| crystal | system | theory | remark | binding energy E$_b$ of the molybdenum 3d5/2 level with respect to the Fermi energy after calibration to one experimental line [eV] | Mo 3d5/2 chemical shift referenced to the substrate's own Mo 3d5/2 line [eV] |
|---|---|---|---|---|---|
| bare Mo(110) surface | surface Mo atom (bonded to H and 10 Mo, and to S of the adsorbate; 0.1 Å above the adsorbate-free surface's top heavy atom) beside reacted BuSH (split into C4H9S (on Mo) and H (on Mo)), coverage 0.89 per nm² | PBEsol ΔSCF on r2SCAN+rVV10 geometries | its lab check passed, but had no case like this; other products may be lower | 227.79 | -0.10 |